## Y$_{3}$Ir [Cmcm]
N12 results
average volume per atom: 26.2 Å³ per atom

## Cd$_{2}$GeSe$_{4}$ [I-4]
hybrid DFT (HSE06) results
computed E$_{g}$ (direct): 1.926 eV

## Ba$_{2}$Lu$_{2}$O$_{5}$ [C2/m]
DFT (PBEsol) results
average volume per atom: 17.5 Å³ per atom

## Bi$_{2}$SeO$_{6}$ [Cmce], constrained to the Bi$_{2}$TeO$_{6}$ lattice
DFT (PBEsol) results
optical transition energy (median): 4.885 eV

## MgZnGa$_{2}$Al$_{2}$O$_{8}$ [Imm2], -1% equibiaxial strain in (001)
DFT (PBEsol) results
electron effective mass m*: 0.30 m_e

## Ba3Tl2P4 [C2/c]
DFT (PBEsol) results
ΔE$_{f}$: -0.65 eV/atom

## CaYCu$_{2}$Ga [Imm2]
DFT (r2SCAN) results
ΔE$_{f}$: -0.36 eV/atom

## Sn$_{2}$TeSe$_{6}$ [P-31m]
r2SCAN+D3(BJ) results
unit cell dimension a: 6.690 angstrom
length of lattice vector c: 6.248 angstrom
calculated density: 5.751 g/cm3
⟨d$_{NN}$⟩: 2.728 angstrom

## HfTaV$_{2}$C$_{4}$ [C2/m], +4.5% [100] uniaxial strain, lateral dimensions fixed
DFT (PBEsol) results
strain-induced change in total energy: 33.52 meV atom⁻¹
σ$_{uniaxial}$ (tensile > 0): 23.00 GPa

## Al$_{4}$SiC$_{4}$ [P6$_{3}$mc], +1% uniaxial strain parallel to [0001]
DFT (PBEsol) results
strain-induced change in total energy: 1.259 meV atom⁻¹
σ$_{uniaxial}$ (tensile > 0): 3.634 GPa

## AgCuHgGeTe4 [I-4], -0.8% uniaxial strain along [110]
DFT (PBEsol) results
average volume per atom: 29.5 Å³ per atom

## Sn$_{3}$Ge$_{3}$Si$_{2}$ [R3m]
DFT (r2SCAN) results
unit cell dimension a: 4.197 angstrom
length of lattice vector c: 41.70 angstrom
calculated density: 4.937 g/cm3
⟨d$_{NN}$⟩: 2.553 angstrom

## IrCu3Al3 [R3m]
SOGGA results
average volume per atom: 13.3 Å³ per atom

## C$_{20}$H$_{14}$MnO$_{10}$ [P-1]
DFT (r2SCAN) results
remark: doubtful
hole effective mass (harmonic mean over directions): 8.220 m_e

## LiTlTiF6 [P312], -1.5% biaxial strain in the (0001) plane
DFT (PBEsol) results
average volume per atom: 15.4 Å³ per atom

## BiNi$_{8}$CuSn$_{2}$ [P3m1]
DFT (r2SCAN) results
near-Fermi-level density of states (DOS, window half-width ≈ 0.4 eV): 0.714 states/eV per atom

## HgScAlSe$_{2}$Te$_{2}$ [C2], constrained to the HgAlGaSe$_{2}$Te$_{2}$ lattice
hybrid DFT (HSE06) results
⟨d$_{NN}$⟩: 2.526 angstrom
mean distance between the scandium site and the 4 closest atoms: 2.670 angstrom

## Cl [I4/mmm]
r2SCAN+rVV10 results
calculated density: 2.658 g/cm3
⟨d$_{NN}$⟩: 2.596 angstrom
unit cell dimension a: 2.596 angstrom
length of lattice vector c: 6.571 angstrom
mean distance between the chlorine site and the 4 closest atoms: 2.596 angstrom
measured: Cl2 (solid, Cmce): density = 2030 kg/m³ (solid at low temperature)

## SrCaMg$_{4}$Cu$_{4}$ [P-1]
DFT (PBEsol) results
ΔE$_{f}$: -0.07 eV/atom

## MgHf$_{4}$N$_{5}$ [Immm], constrained to the MgTi$_{4}$N$_{5}$ lattice
DFT (r2SCAN) results
Debye temperature from elastic wave velocities: 690.3 K

## Rb$_{2}$MgF$_{2}$I$_{2}$ [I4/mmm]
DFT (PBEsol) results
remark: without LO-TO splitting
highest-frequency Γ mode without LO–TO splitting: 301 cm-1

## SnCdSeTe [P6$_{3}$mc]
rev-vdW-DF2 results
computed bandgap: 0.36 eV

## Pd$_{2}$CuSn$_{4}$ [R-3m], +3% equibiaxial strain in (11-20)
DFT (r2SCAN) results
near-Fermi-level density of states (DOS, window half-width ≈ 0.2 eV): 0.367 states/eV per atom
strain-induced change in total energy: 11.94 meV atom⁻¹
mean in-plane stress (negative in compression): 2.837 GPa

## Fe$_{2}$YO [Imma], -1% uniaxial strain parallel to [010]
PBEsol+DMFT results
computed bandgap: 0.00 eV